With LAK on r2SCAN geometries, we obtain for an In atom (neighbours O at 2.08, 2.19, 2.21, 2.22 and 2.42 Å; nearest metal Zn at 2.95 Å; 2.14 Å from the defect) with the most spin in its sphere at an O vacancy (charge +1; the missing O was bonded to 1 In and 3 Zn; nearest metals Zn at 1.9 Å, Zn at 2.1 Å, In at 2.1 Å, Zn at 2.5 Å and Ga at 3.3 Å) in InGaZnO<sub>4</sub> in the amorphous phase (remark: a learned potential made the glass; it may ionize in a larger cell; this form is never the stable one in HSE06) a l = 0 component of the spin population in the atom's PAW augmentation sphere of 0.078 electrons, an α minus β p-electron population in the atom's PAW sphere of 0.044 electrons and a d-orbital spin population in the atom's PAW sphere of 0.004 electrons.

With LAK on r2SCAN geometries, we obtain for an O atom (neighbours Zn at 1.99 Å (which has 5 O), In at 2.07 Å (5 O), In at 2.10 Å (6 O); 3.23 Å from the defect) at an O vacancy (charge +1; the missing O was bonded to 1 In and 2 Ga; nearest metals Ga at 1.7 Å, In at 2.0 Å, Ga at 2.4 Å, Zn at 2.7 Å and Ga at 3.6 Å) in amorphous In-Ga-Zn oxide (In:Ga:Zn = 1:2:1) (remark: a learned potential made the glass; this form is never the stable one in HSE06) a l = 0 component of the spin population in the atom's PAW augmentation sphere of 0.003 electrons and an α minus β p-electron population in the atom's PAW sphere of 0.044 electrons.

Calculations on an O atom (neighbours Zn at 2.14 Å (which has 4 O), In at 2.22 Å (5 O), In at 2.26 Å (6 O), In at 2.28 Å (6 O); 3.08 Å from the defect) at an O vacancy (charge +1; the missing O was bonded to 4 In; nearest metals In at 1.9 Å, In at 2.2 Å, In at 2.7 Å, In at 2.7 Å and Zn at 3.1 Å) in amorphous indium zinc oxide with an atomic In:Zn ratio of 1:1 with r2SCAN meta-GGA (remark: a learned potential made the glass; it may ionize in a larger cell; this form is never the stable one in HSE06) yield a l = 0 component of the spin population in the atom's PAW augmentation sphere of 0.005 electrons and an α minus β p-electron population in the atom's PAW sphere of 0.045 electrons.

With r2SCAN meta-GGA, we obtain for a Zn atom (neighbours O at 1.89, 1.91 and 1.93 Å; nearest metal Ga at 2.97 Å; 2.3 Å from the defect) at an O vacancy (charge +1; the missing O was bonded to 1 Ga and 2 Zn; nearest metals Ga at 1.9 Å, Zn at 2.3 Å, Zn at 2.5 Å, Ga at 3.3 Å and Ga at 3.5 Å) in amorphous gallium zinc oxide with an atomic Ga:Zn ratio of 5:1 (remark: a learned potential made the glass; this form is never the stable one in HSE06) a l = 0 component of the spin population in the atom's PAW augmentation sphere of 0.007 electrons, an α minus β p-electron population in the atom's PAW sphere of 0.011 electrons and a d-orbital spin population in the atom's PAW sphere of 0.006 electrons.

Calculations on an In atom (neighbours O at 2.13, 2.14, 2.14, 2.14, 2.21 and 2.33 Å; nearest metal Ga at 3.14 Å; 4.87 Å from the defect) at an O vacancy (charge +1; the missing O was bonded to 1 In and 2 Ga; nearest metals Ga at 1.7 Å, In at 1.9 Å, Ga at 2.3 Å, Ga at 3.2 Å and Ga at 3.4 Å) in amorphous indium gallium oxide with an atomic In:Ga ratio of 1:5 with HSE06 on r2SCAN geometries (remark: a learned potential made the glass; this form is never the stable one in HSE06) yield a l = 0 component of the spin population in the atom's PAW augmentation sphere of 0.002 electrons, an α minus β p-electron population in the atom's PAW sphere of 0.001 electrons and a d-orbital spin population in the atom's PAW sphere of 0.001 electrons.

Calculations on a Zn atom (neighbours O at 1.98, 2.02, 2.03 and 2.26 Å; H at 1.71 Å; nearest metal Zn at 3.05 Å; 1.71 Å from the defect) at an O vacancy holding two H (charge +1; as two H on metals; the missing O was bonded to 1 In and 3 Zn; nearest metals Zn at 1.7 Å, In at 1.9 Å, Zn at 2.2 Å, Zn at 2.7 Å and In at 3.2 Å) in amorphous indium zinc oxide with an atomic In:Zn ratio of 1:2 with LAK on r2SCAN geometries (remark: a learned potential made the glass; this form is never the stable one in HSE06) yield a l = 0 component of the spin population in the atom's PAW augmentation sphere of -0.003 electrons, an α minus β p-electron population in the atom's PAW sphere of 0.003 electrons and a d-orbital spin population in the atom's PAW sphere of 0.041 electrons.

Calculations on a Zn atom (neighbours O at 1.91, 1.91 and 2.10 Å; nearest metal Zn at 2.77 Å; 2.08 Å from the defect) with the most spin in its sphere at an O vacancy (charge +1; the missing O was bonded to 4 Zn; nearest metals Zn at 1.8 Å, Zn at 2.0 Å, Zn at 2.1 Å, Ga at 2.9 Å and Zn at 3.0 Å) in amorphous gallium zinc oxide with an atomic Ga:Zn ratio of 1:2 with HSE06 on r2SCAN geometries (remark: a learned potential made the glass; this form is never the stable one in HSE06) yield a l = 0 component of the spin population in the atom's PAW augmentation sphere of 0.045 electrons, an α minus β p-electron population in the atom's PAW sphere of 0.049 electrons and a d-orbital spin population in the atom's PAW sphere of 0.005 electrons.

Calculations on an In atom (neighbours O at 2.08, 2.15, 2.23 and 2.43 Å; H at 2.02 Å; nearest metal Zn at 3.04 Å; 2.02 Å from the defect) at an O vacancy holding one H (charge 0; as H on metal; the missing O was bonded to 2 In and 1 Zn; nearest metals Zn at 1.8 Å, In at 2.1 Å, In at 2.3 Å, In at 3.4 Å and Zn at 3.4 Å) in amorphous In-Ga-Zn oxide (In:Ga:Zn = 2:1:3) with r2SCAN meta-GGA (remark: a learned potential made the glass; it may ionize in a larger cell; this form is never the stable one in HSE06) yield a l = 0 component of the spin population in the atom's PAW augmentation sphere of 0.054 electrons, an α minus β p-electron population in the atom's PAW sphere of 0.036 electrons and a d-orbital spin population in the atom's PAW sphere of 0.008 electrons.

With LAK on r2SCAN geometries, we obtain for an In atom (neighbours O at 2.03, 2.11, 2.15, 2.20 and 2.31 Å; H at 2.35 Å; nearest metal Zn at 2.85 Å; 2.35 Å from the defect) at interstitial H (charge 0; as H on metal; nearest metals Zn at 1.8 Å, Zn at 2.0 Å, In at 2.3 Å, In at 3.0 Å and Zn at 3.1 Å) in amorphous indium zinc oxide with an atomic In:Zn ratio of 1:3 (remark: a learned potential made the glass; the structure isn't a minimum in HSE06; this form is never the stable one in HSE06) a l = 0 component of the spin population in the atom's PAW augmentation sphere of -0.003 electrons, an α minus β p-electron population in the atom's PAW sphere of -0.004 electrons and a d-orbital spin population in the atom's PAW sphere of 0.003 electrons.

Calculations on an O atom (neighbours Zn at 1.88 Å (which has 3 O), Zn at 2.02 Å (4 O), In at 2.18 Å (5 O), Zn at 2.19 Å (4 O); 2.6 Å from the defect) at an O vacancy (charge +1; the missing O was bonded to 2 In and 2 Zn; nearest metals In at 2.0 Å, Zn at 2.0 Å, In at 2.5 Å, Zn at 2.6 Å and Zn at 3.5 Å) in amorphous indium gallium zinc oxide with an atomic ratio of In:Ga:Zn = 1:1:2 with LAK on r2SCAN geometries (remark: a learned potential made the glass; this form is never the stable one in HSE06) yield a l = 0 component of the spin population in the atom's PAW augmentation sphere of 0.003 electrons and an α minus β p-electron population in the atom's PAW sphere of 0.042 electrons.

With HSE06 on r2SCAN geometries, we obtain for a Ga atom (neighbours O at 1.86, 1.90 and 1.92 Å; nearest metal Zn at 2.92 Å; 1.91 Å from the defect) with the most spin in its sphere at an O vacancy (charge +1; the missing O was bonded to 1 Ga and 3 Zn; nearest metals Ga at 1.9 Å, Zn at 2.5 Å, Zn at 2.6 Å, Zn at 2.7 Å and Ga at 3.6 Å) in amorphous gallium zinc oxide with an atomic Ga:Zn ratio of 1:1 (remark: a learned potential made the glass; this form is never the stable one in HSE06) a l = 0 component of the spin population in the atom's PAW augmentation sphere of 0.170 electrons, an α minus β p-electron population in the atom's PAW sphere of 0.121 electrons and a d-orbital spin population in the atom's PAW sphere of 0.005 electrons.

Calculations on an In atom (neighbours O at 2.13, 2.15, 2.17, 2.23, 2.32 and 2.36 Å; nearest metal Zn at 3.15 Å; 5.19 Å from the defect) at an O vacancy holding one H (charge 0; as H on metal; the missing O was bonded to 1 In and 2 Zn; nearest metals In at 1.7 Å, Zn at 2.2 Å, Zn at 2.5 Å, Zn at 2.6 Å and Zn at 3.1 Å) in amorphous In-Zn oxide (In:Zn = 1:5) with LAK on r2SCAN geometries (remark: a learned potential made the glass; this form is never the stable one in HSE06) yield a l = 0 component of the spin population in the atom's PAW augmentation sphere of -0.001 electrons, an α minus β p-electron population in the atom's PAW sphere of 0.000 electrons and a d-orbital spin population in the atom's PAW sphere of 0.001 electrons.

Calculations on an O atom (neighbours Ga at 1.82 Å (which has 3 O), Ga at 1.99 Å (5 O), In at 2.18 Å (5 O); 5.64 Å from the defect) at an O vacancy holding one H (charge 0; as H on metal; the missing O was bonded to 1 In, 1 Ga and 2 Zn; nearest metals Zn at 1.7 Å, Zn at 1.9 Å, Ga at 2.2 Å, In at 2.4 Å and Ga at 3.5 Å) in amorphous indium gallium zinc oxide with an atomic ratio of In:Ga:Zn = 1:4:1 with HSE06 on r2SCAN geometries (remark: a learned potential made the glass; this form is never the stable one in HSE06) yield a l = 0 component of the spin population in the atom's PAW augmentation sphere of 0.006 electrons and an α minus β p-electron population in the atom's PAW sphere of 0.083 electrons.

Calculations on an O atom (neighbours In at 2.12 Å (which has 5 O), In at 2.16 Å (4 O), In at 2.22 Å (6 O), In at 2.47 Å (6 O); 2.79 Å from the defect) at an O vacancy (charge +1; the missing O was bonded to 3 In and 1 Zn; nearest metals Zn at 2.0 Å, In at 2.1 Å, In at 2.6 Å, In at 3.1 Å and Zn at 3.6 Å) in amorphous indium gallium zinc oxide with an atomic ratio of In:Ga:Zn = 4:2:3 with LAK on r2SCAN geometries (remark: a learned potential made the glass; it may ionize in a larger cell; this form is never the stable one in HSE06) yield a l = 0 component of the spin population in the atom's PAW augmentation sphere of 0.012 electrons and an α minus β p-electron population in the atom's PAW sphere of 0.069 electrons.

Calculations on an In atom (neighbours O at 2.09, 2.12, 2.15, 2.16 and 2.16 Å; nearest metal In at 3.17 Å; 5.38 Å from the defect) at an O vacancy (charge +1; the missing O was bonded to 1 In, 2 Ga and 1 Zn; nearest metals In at 1.8 Å, Ga at 2.1 Å, Zn at 2.1 Å, Ga at 2.2 Å and In at 3.8 Å) in amorphous indium gallium zinc oxide with an atomic ratio of In:Ga:Zn = 3:1:2 with r2SCAN meta-GGA (remark: a learned potential made the glass; it may ionize in a larger cell; this form is never the stable one in HSE06) yield a l = 0 component of the spin population in the atom's PAW augmentation sphere of 0.004 electrons, an α minus β p-electron population in the atom's PAW sphere of 0.001 electrons and a d-orbital spin population in the atom's PAW sphere of 0.000 electrons.

Calculations on a Zn atom (neighbours O at 1.86, 1.95 and 1.98 Å; H at 1.75 Å; nearest metal Zn at 2.60 Å; 1.75 Å from the defect) at an O vacancy holding one H (charge 0; as H on metal; the missing O was bonded to 2 In and 2 Zn; nearest metals Zn at 1.9 Å, Zn at 2.1 Å, In at 2.1 Å, In at 2.3 Å and In at 3.7 Å) in amorphous In-Ga-Zn oxide (In:Ga:Zn = 5:1:6) with r2SCAN meta-GGA (remark: a learned potential made the glass; this form is never the stable one in HSE06) yield a l = 0 component of the spin population in the atom's PAW augmentation sphere of 0.001 electrons, an α minus β p-electron population in the atom's PAW sphere of 0.019 electrons and a d-orbital spin population in the atom's PAW sphere of 0.025 electrons.

With LAK on r2SCAN geometries, we obtain for an O atom (neighbours Ga at 1.88 Å (which has 4 O), Ga at 1.89 Å (3 O), Ga at 1.92 Å (4 O); 2.89 Å from the defect) at an O vacancy (charge +1; the missing O was bonded to 3 Ga; nearest metals Ga at 1.8 Å, Ga at 1.8 Å, Ga at 1.9 Å, Ga at 3.4 Å and Ga at 3.5 Å) in Ga<sub>2</sub>O<sub>3</sub> in the amorphous phase (remark: a learned potential made the glass; this form is never the stable one in HSE06) a l = 0 component of the spin population in the atom's PAW augmentation sphere of 0.007 electrons and an α minus β p-electron population in the atom's PAW sphere of 0.065 electrons.

With r2SCAN meta-GGA, we obtain for an In atom (neighbours O at 2.16, 2.18, 2.20, 2.24, 2.30 and 2.32 Å; nearest metal Ga at 3.12 Å; 2.5 Å from the defect) at an O vacancy (charge +1; the missing O was bonded to 3 In; nearest metals In at 2.0 Å, In at 2.1 Å, In at 2.5 Å, Zn at 3.4 Å and Ga at 3.5 Å) in amorphous indium gallium zinc oxide with an atomic ratio of In:Ga:Zn = 2:3:1 (remark: a learned potential made the glass; this form is never the stable one in HSE06) a l = 0 component of the spin population in the atom's PAW augmentation sphere of 0.003 electrons, an α minus β p-electron population in the atom's PAW sphere of 0.001 electrons and a d-orbital spin population in the atom's PAW sphere of 0.001 electrons.

Calculations on a Zn atom (neighbours O at 1.87, 1.93, 1.96 and 1.99 Å; nearest metal In at 3.05 Å; 3.72 Å from the defect) at interstitial H (charge 0; as H on metal; nearest metals Zn at 1.7 Å, In at 2.1 Å, Zn at 2.6 Å, In at 2.8 Å and In at 3.0 Å) in amorphous indium gallium zinc oxide with an atomic ratio of In:Ga:Zn = 2:1:1 with r2SCAN meta-GGA (remark: a learned potential made the glass; the structure isn't a minimum in HSE06; this form is never the stable one in HSE06) yield a l = 0 component of the spin population in the atom's PAW augmentation sphere of -0.002 electrons, an α minus β p-electron population in the atom's PAW sphere of 0.000 electrons and a d-orbital spin population in the atom's PAW sphere of 0.012 electrons.

With r2SCAN meta-GGA, we obtain for an O atom (neighbours In at 2.04 Å (which has 6 O), In at 2.09 Å (5 O), In at 2.13 Å (6 O); 3.0 Å from the defect) at an O vacancy (charge +1; the missing O was bonded to 1 In and 2 Ga; nearest metals Ga at 1.7 Å, Ga at 2.2 Å, In at 2.2 Å, In at 3.2 Å and Ga at 3.2 Å) in amorphous In-Ga oxide (In:Ga = 3:1) (remark: a learned potential made the glass; this form is never the stable one in HSE06) a l = 0 component of the spin population in the atom's PAW augmentation sphere of 0.003 electrons and an α minus β p-electron population in the atom's PAW sphere of 0.047 electrons.

Calculations on an In atom (neighbours O at 2.04, 2.17, 2.25 and 2.40 Å; nearest metal Zn at 3.09 Å; 1.6 Å from the defect) with the most spin in its sphere at an O vacancy (charge +1; the missing O was bonded to 2 In and 1 Ga; nearest metals In at 1.6 Å, In at 2.3 Å, Ga at 2.8 Å, Zn at 3.3 Å and Ga at 3.4 Å) in amorphous indium gallium zinc oxide with an atomic ratio of In:Ga:Zn = 1:3:2 with HSE06 on r2SCAN geometries (remark: a learned potential made the glass; this form is never the stable one in HSE06) yield a l = 0 component of the spin population in the atom's PAW augmentation sphere of 0.161 electrons, an α minus β p-electron population in the atom's PAW sphere of 0.091 electrons and a d-orbital spin population in the atom's PAW sphere of 0.004 electrons.

Calculations on an In atom (neighbours O at 2.10, 2.11, 2.12, 2.20, 2.30 and 2.39 Å; nearest metal In at 3.15 Å; 5.21 Å from the defect) at an O vacancy (charge +1; the missing O was bonded to 3 In; nearest metals In at 1.7 Å, In at 2.1 Å, In at 2.7 Å, In at 3.0 Å and In at 3.5 Å) in amorphous In-Ga-Zn oxide (In:Ga:Zn = 10:1:1) with LAK on r2SCAN geometries (remark: a learned potential made the glass; the structure isn't a minimum in HSE06; this form is never the stable one in HSE06) yield a l = 0 component of the spin population in the atom's PAW augmentation sphere of 0.002 electrons, an α minus β p-electron population in the atom's PAW sphere of 0.002 electrons and a d-orbital spin population in the atom's PAW sphere of 0.001 electrons.

Calculations on a Ga atom (neighbours O at 1.79, 1.84, 1.88 and 1.90 Å; nearest metal Zn at 2.75 Å; 6.15 Å from the defect) at an O vacancy holding one H (charge 0; as H on metal; the missing O was bonded to 1 Ga and 3 Zn; nearest metals Ga at 1.8 Å, Zn at 1.9 Å, Zn at 2.2 Å, Zn at 2.7 Å and Zn at 3.3 Å) in amorphous indium gallium zinc oxide with an atomic ratio of In:Ga:Zn = 1:3:6 with r2SCAN meta-GGA (remark: a learned potential made the glass; this form is never the stable one in HSE06) yield a l = 0 component of the spin population in the atom's PAW augmentation sphere of 0.003 electrons, an α minus β p-electron population in the atom's PAW sphere of 0.003 electrons and a d-orbital spin population in the atom's PAW sphere of 0.001 electrons.

With HSE06 on r2SCAN geometries, we obtain for an O atom (neighbours In at 2.20 Å (which has 5 O), In at 2.21 Å (4 O), In at 2.24 Å (5 O), In at 2.27 Å (5 O); 2.66 Å from the defect) at an O vacancy (charge +1; the missing O was bonded to 4 In; nearest metals In at 2.0 Å, In at 2.3 Å, In at 2.4 Å, In at 2.8 Å and In at 4.0 Å) in In<sub>2</sub>O<sub>3</sub> in the amorphous phase (remark: a learned potential made the glass; it may ionize in a larger cell; this form is never the stable one in HSE06) a l = 0 component of the spin population in the atom's PAW augmentation sphere of 0.009 electrons and an α minus β p-electron population in the atom's PAW sphere of 0.047 electrons.

Calculations on an In atom (neighbours O at 2.06, 2.09, 2.09, 2.11 and 2.17 Å; nearest metal Ga at 2.99 Å; 3.77 Å from the defect) at interstitial H (charge 0; as H on metal; nearest metals Zn at 1.7 Å, Zn at 1.8 Å, In at 2.9 Å, In at 3.3 Å and In at 3.5 Å) in amorphous indium gallium zinc oxide with an atomic ratio of In:Ga:Zn = 2:1:2 with LAK on r2SCAN geometries (remark: a learned potential made the glass; the structure isn't a minimum in HSE06; this form is never the stable one in HSE06) yield a l = 0 component of the spin population in the atom's PAW augmentation sphere of -0.003 electrons, an α minus β p-electron population in the atom's PAW sphere of -0.001 electrons and a d-orbital spin population in the atom's PAW sphere of 0.003 electrons.

Calculations on an In atom (neighbours O at 2.14, 2.14, 2.16, 2.17, 2.23 and 2.28 Å; nearest metal In at 3.25 Å; 4.87 Å from the defect) at an O vacancy holding two H (charge +1; as H2; the missing O was bonded to 3 Ga; nearest metals Ga at 1.8 Å, Ga at 2.2 Å, Ga at 2.3 Å, Ga at 3.3 Å and In at 3.4 Å) in amorphous In-Ga oxide (In:Ga = 1:1) with LAK on r2SCAN geometries (remark: a learned potential made the glass; it may ionize in a larger cell; this form is never the stable one in HSE06) yield a l = 0 component of the spin population in the atom's PAW augmentation sphere of 0.007 electrons, an α minus β p-electron population in the atom's PAW sphere of 0.004 electrons and a d-orbital spin population in the atom's PAW sphere of 0.001 electrons.

With HSE06 on r2SCAN geometries, we obtain for an O atom (neighbours Ga at 1.88 Å (which has 4 O), Ga at 1.91 Å (4 O), In at 2.13 Å (4 O); 3.24 Å from the defect) at an O vacancy (charge +1; the missing O was bonded to 3 In and 1 Ga; nearest metals In at 1.6 Å, Ga at 2.0 Å, In at 2.5 Å, In at 2.7 Å and Zn at 3.3 Å) in amorphous indium gallium zinc oxide with an atomic ratio of In:Ga:Zn = 3:2:1 (remark: a learned potential made the glass; it may ionize in a larger cell; this form is never the stable one in HSE06) a l = 0 component of the spin population in the atom's PAW augmentation sphere of 0.007 electrons and an α minus β p-electron population in the atom's PAW sphere of 0.017 electrons.

With LAK on r2SCAN geometries, we obtain for an In atom (neighbours O at 2.09, 2.11, 2.12, 2.15 and 2.17 Å; nearest metal In at 3.13 Å; 4.98 Å from the defect) at an O vacancy (charge +1; the missing O was bonded to 1 In and 2 Zn; nearest metals Zn at 1.8 Å, In at 2.0 Å, Zn at 2.3 Å, In at 3.1 Å and In at 3.6 Å) in amorphous indium zinc oxide with an atomic In:Zn ratio of 5:1 (remark: a learned potential made the glass; it may ionize in a larger cell; this form is never the stable one in HSE06) a l = 0 component of the spin population in the atom's PAW augmentation sphere of 0.002 electrons, an α minus β p-electron population in the atom's PAW sphere of 0.002 electrons and a d-orbital spin population in the atom's PAW sphere of 0.001 electrons.

With LAK on r2SCAN geometries, we obtain for a Ga atom (neighbours O at 1.82, 1.83, 1.86 and 1.93 Å; nearest metal Ga at 3.03 Å; 4.93 Å from the defect) at an O vacancy (charge +1; the missing O was bonded to 2 Ga and 1 Zn; nearest metals Ga at 1.9 Å, Zn at 2.0 Å, Ga at 2.2 Å, Ga at 3.2 Å and Ga at 3.5 Å) in amorphous Ga-Zn oxide (Ga:Zn = 2:1) (remark: a learned potential made the glass; this form is never the stable one in HSE06) a l = 0 component of the spin population in the atom's PAW augmentation sphere of 0.002 electrons, an α minus β p-electron population in the atom's PAW sphere of 0.002 electrons and a d-orbital spin population in the atom's PAW sphere of 0.001 electrons.